{"compound": "orthorhombic Pt5Cu2Al7", "space_group": "Cmmm, orthorhombic", "system": "ε_biax = -1.6% in the (001) plane", "method": "r2SCAN meta-GGA", "remark": "doubtful", "energy difference ΔE with respect to the unstrained lattice [meV/atom]": 4.755}
{"compound": "Mg2Cd3ZnS6", "space_group": "P2/m", "system": "-3% uniaxial strain along [001]", "method": "PET-OMat-S (machine-learned potential)", "energy difference ΔE with respect to the unstrained lattice [meV/atom]": 4.887, "applied uniaxial stress (σ > 0 for tension) [GPa]": -2.581}
{"compound": "cubic FeAl (iron monoaluminide)", "space_group": "Pm-3m, cubic", "system": "+2% [110] uniaxial strain", "method": "SevenNet-l3i5 (machine-learned potential)", "energy difference ΔE with respect to the unstrained lattice [meV/atom]": 3.955, "applied uniaxial stress (σ > 0 for tension) [GPa]": 5.319}
{"compound": "α-PbO2-type tin(IV) oxide", "system": "ε_biax = -3% in the (100) plane", "method": "PET-OMAD-S+D3(BJ) (machine-learned potential)", "energy difference ΔE with respect to the unstrained lattice [meV/atom]": 14.66, "direction-averaged in-plane stress σ_ip (positive for tension) [GPa]": -6.811}
{"compound": "orthorhombic VNi5", "space_group": "Cmmm, orthorhombic", "system": "+1.5% [001] uniaxial strain", "method": "SevenNet-0 (machine-learned potential)", "energy difference ΔE with respect to the unstrained lattice [meV/atom]": 0.946, "applied uniaxial stress (σ > 0 for tension) [GPa]": 1.862}
{"compound": "tetragonal SiGe4C3", "space_group": "I-42m, tetragonal", "system": "ε_biax = +3% in the (100) plane", "method": "vdW-DF", "energy difference ΔE with respect to the unstrained lattice [meV/atom]": 19.78, "direction-averaged in-plane stress σ_ip (positive for tension) [GPa]": 6.338}
{"compound": "rhombohedral Fe3Si2", "space_group": "R-3m, rhombohedral", "system": "ε_biax = -1.5% in the (0001) plane", "method": "r2SCAN meta-GGA", "remark": "doubtful", "energy difference ΔE with respect to the unstrained lattice [meV/atom]": 8.322, "direction-averaged in-plane stress σ_ip (positive for tension) [GPa]": -6.875}
{"compound": "tetragonal NiSiP2", "space_group": "P-4m2, tetragonal", "system": "+1% biaxial strain in (001), no Poisson relaxation", "method": "MACE-MPA-0 (machine-learned potential)", "energy difference ΔE with respect to the unstrained lattice [meV/atom]": 1.537, "direction-averaged in-plane stress σ_ip (positive for tension) [GPa]": 1.445}
{"compound": "SrCaPd2Al4Si2", "space_group": "C2", "system": "-1.2% biaxial strain in the (100) plane", "method": "DFT (PBEsol)", "remark": "doubtful", "energy difference ΔE with respect to the unstrained lattice [meV/atom]": 2.628}
{"compound": "C40 VSi2", "space_group": "P6222", "system": "+2% uniaxial strain along [0001], other dimensions held", "method": "r2SCAN meta-GGA", "remark": "doubtful", "energy difference ΔE with respect to the unstrained lattice [meV/atom]": 7.154}
{"compound": "stannite copper cadmium germanium selenide", "space_group": "I-42m, tetragonal", "system": "ε_biax = +2% in the (001) plane", "method": "r2SCAN meta-GGA", "energy difference ΔE with respect to the unstrained lattice [meV/atom]": 3.778, "direction-averaged in-plane stress σ_ip (positive for tension) [GPa]": 1.330}
{"compound": "monoclinic C13H10N4O5", "space_group": "C2, monoclinic", "system": "ε_biax = -3% in the (010) plane", "method": "rVV10", "energy difference ΔE with respect to the unstrained lattice [meV/atom]": 2.395, "direction-averaged in-plane stress σ_ip (positive for tension) [GPa]": -1.465}
{"compound": "trigonal Nb2Co", "space_group": "P-3m1, trigonal", "system": "ε_biax = -3% in the (0001) plane", "method": "SevenNet-0 (machine-learned potential)", "energy difference ΔE with respect to the unstrained lattice [meV/atom]": 16.52, "direction-averaged in-plane stress σ_ip (positive for tension) [GPa]": -5.566}
{"compound": "Nb7Co6 mu phase", "system": "+2% [1-100] uniaxial strain", "method": "PET-OMAD-S (machine-learned potential)", "energy difference ΔE with respect to the unstrained lattice [meV/atom]": 3.661, "applied uniaxial stress (σ > 0 for tension) [GPa]": 4.287}
{"compound": "hexagonal Cu7Ag", "space_group": "P-6m2, hexagonal", "system": "+1.5% biaxial strain in (10-10), no Poisson relaxation", "method": "GFN1-xTB (tight binding)", "energy difference ΔE with respect to the unstrained lattice [meV/atom]": 3.532, "direction-averaged in-plane stress σ_ip (positive for tension) [GPa]": 2.400}
{"compound": "PbSnO3", "space_group": "R-3", "system": "+1.5% uniaxial strain along [1-100]", "method": "r2SCAN meta-GGA", "energy difference ΔE with respect to the unstrained lattice [meV/atom]": 1.461, "applied uniaxial stress (σ > 0 for tension) [GPa]": 1.771}
{"compound": "fct CoPt", "system": "-2.25% biaxial strain in (001), no Poisson relaxation", "method": "OFR2", "remark": "doubtful", "energy difference ΔE with respect to the unstrained lattice [meV/atom]": 27.25}
{"compound": "tetragonal FeTi2Si2", "space_group": "P4/mbm, tetragonal", "system": "ε_biax = +1.5% in the (100) plane", "method": "r2SCAN meta-GGA", "remark": "doubtful", "energy difference ΔE with respect to the unstrained lattice [meV/atom]": 4.286, "direction-averaged in-plane stress σ_ip (positive for tension) [GPa]": 3.703}
{"compound": "hexagonal MgPbSSe", "space_group": "P-6m2, hexagonal", "system": "ε_biax = -0.8% in the (0001) plane", "method": "DFT-LDA", "energy difference ΔE with respect to the unstrained lattice [meV/atom]": 1.149, "direction-averaged in-plane stress σ_ip (positive for tension) [GPa]": -0.913}
{"compound": "rhombohedral In4NPSb2", "space_group": "R3m, rhombohedral", "system": "+3% biaxial strain in (0001), no Poisson relaxation", "method": "MACE-MPA-0 (machine-learned potential)", "energy difference ΔE with respect to the unstrained lattice [meV/atom]": 16.44, "direction-averaged in-plane stress σ_ip (positive for tension) [GPa]": 2.954}
{"compound": "monoclinic Ag2CdGeSe3Te", "space_group": "Cm, monoclinic", "system": "+1% [100] uniaxial strain", "method": "SOGGA", "energy difference ΔE with respect to the unstrained lattice [meV/atom]": 0.351, "applied uniaxial stress (σ > 0 for tension) [GPa]": 0.438}
{"compound": "NbMo3Se7Te", "space_group": "P3m1", "system": "+2% biaxial strain in the (0001) plane", "method": "GFN1-xTB (tight binding)", "energy difference ΔE with respect to the unstrained lattice [meV/atom]": 6.362, "direction-averaged in-plane stress σ_ip (positive for tension) [GPa]": 2.550}
{"compound": "hexagonal close-packed elemental ruthenium", "system": "sheared by +2.25% between the [1-100] and [0001] axes", "method": "PET-OMAD-S (machine-learned potential)", "energy difference ΔE with respect to the unstrained lattice [meV/atom]": 3.708, "stress in shear [GPa]": 3.976}
{"compound": "tetragonal YTi2N3", "space_group": "I4/mmm, tetragonal", "system": "ε_biax = +2% in the (001) plane", "method": "TM", "energy difference ΔE with respect to the unstrained lattice [meV/atom]": 12.74, "direction-averaged in-plane stress σ_ip (positive for tension) [GPa]": 9.133}
{"compound": "trigonal CaZrSeO6", "space_group": "P312, trigonal", "system": "ε_biax = -1.6% in the (11-20) plane", "method": "PET-OMAD-S+D3(BJ) (machine-learned potential)", "energy difference ΔE with respect to the unstrained lattice [meV/atom]": 3.214, "direction-averaged in-plane stress σ_ip (positive for tension) [GPa]": -2.681}
{"compound": "monoclinic Zr4AsSe5", "space_group": "C2/m, monoclinic", "system": "+2.4% biaxial strain in (001), no Poisson relaxation", "method": "MACE-MPA-0 (machine-learned potential)", "energy difference ΔE with respect to the unstrained lattice [meV/atom]": 11.54, "direction-averaged in-plane stress σ_ip (positive for tension) [GPa]": 3.025}
{"compound": "orthorhombic Ti5Co6Ni", "space_group": "Immm, orthorhombic", "system": "sheared by +0.75% between the [010] and [100] axes", "method": "MACE-MPA-0 (machine-learned potential)", "energy difference ΔE with respect to the unstrained lattice [meV/atom]": 0.167, "stress in shear [GPa]": 0.562}
{"compound": "orthorhombic Co3Pt2PdNi2", "space_group": "Pmmm, orthorhombic", "system": "+2.4% [001] uniaxial strain", "method": "EAM (force field)", "energy difference ΔE with respect to the unstrained lattice [meV/atom]": 2.039, "applied uniaxial stress (σ > 0 for tension) [GPa]": 2.286}
{"compound": "rutile tantalum(IV) oxide", "system": "+2.25% strain along [100], no Poisson relaxation", "method": "PET-MAD-S 1.6 (machine-learned potential)", "energy difference ΔE with respect to the unstrained lattice [meV/atom]": 5.655, "applied uniaxial stress (σ > 0 for tension) [GPa]": 6.841}
{"compound": "antiperovskite Ba3SnO", "space_group": "Pm-3m, cubic", "system": "ε_biax = -1.5% in the (001) plane", "method": "WC", "energy difference ΔE with respect to the unstrained lattice [meV/atom]": 4.317, "direction-averaged in-plane stress σ_ip (positive for tension) [GPa]": -1.516}
{"compound": "Zn4Sn3SiP8", "space_group": "C2", "system": "+2.4% biaxial strain in the (001) plane", "method": "PET-MAD-S 1.6 (machine-learned potential)", "energy difference ΔE with respect to the unstrained lattice [meV/atom]": 11.45, "direction-averaged in-plane stress σ_ip (positive for tension) [GPa]": 3.426}
{"compound": "tetragonal Fe2Co3Cu3", "space_group": "P-4m2, tetragonal", "system": "+2% strain along [110], no Poisson relaxation", "method": "PET-OMat-S (machine-learned potential)", "energy difference ΔE with respect to the unstrained lattice [meV/atom]": 3.761, "applied uniaxial stress (σ > 0 for tension) [GPa]": 5.130}